Computed values

crystal & space group & experiment & method & result \\
\hline
boron oxyfluoride (BOF) & #31 & - & r2SCAN & electronic permittivity 2.30 \\
ScFe4Si2 & #58 & - & r2SCAN & density 5.84 g/cm³; energy above competing phases 19 meV/atom; cohesive energy 4.96 eV/atom; states at Fermi level 0.49 per eV per atom \\
Mn3Al5 & #139 & - & r2SCAN & density 4.42 g/cm³; energy above competing phases -10 meV/atom; cohesive energy 3.74 eV/atom; states at Fermi level 0.29 per eV per atom \\
Li2MnTeO6 & R-3 & - & PBEsol & volume 10.4 Å³/atom \\
Cu4O5 & #12 & - & r2SCAN & theoretical band gap 0.00 eV \\
LiTlZn2S4 & #82 & - & r2SCAN+rVV10 & formation energy -0.86 eV/atom \\
Eu2NF2 & #164 & - & PBE & density 7.31 g/cm³; energy above competing phases 13 meV/atom; cohesive energy 4.92 eV/atom; states at Fermi level 1.50 per eV per atom \\
CoS & F-43m & CoS (P63/mmc): Curie-Weiss temperature = -645 K & r2SCAN linear response & magnon bandwidth by linear response 122 meV; Curie-Weiss temperature by linear response -759 K; magnon speed by linear response 43.4 km/s; mean-field Néel temperature by linear response 235 K \\